First-principles data

With LC-ωPBE-D3(BJ)/SMD//B3LYP-D4 with no outer waters, we obtain for the aqueous conversion of [Bi(C6H5N3)(H2O)8]³⁺ (tricapped trigonal prismatic, singlet, ligand bound by 1 ring N, protonated at ring N) to [Bi(C6H5N3)(H2O)7]³⁺ (square antiprismatic, singlet, ligand bound by 1 ring N, protonated at ring N) (balanced by liquid water; ligand, in any protonation state: benzotriazole) (remark: not checked against measurements) a standard Gibbs energy change at 25 °C of -10.2 kJ/mol. With ωB97M-V/SMD//B3LYP-D4 with no outer waters, we obtain for the aqueous conversion of [Cu(H2PO2)(H2O)5]⁺ (octahedral, doublet, ligand bound by 1 O) to [Cu(H2PO2)(H2O)4]⁺ (square pyramidal, doublet, ligand bound by 1 O) (balanced by liquid water; ligand, in any protonation state: hypophosphite) (remark: not checked against measurements) a standard Gibbs energy change at 25 °C of 3.2 kJ/mol.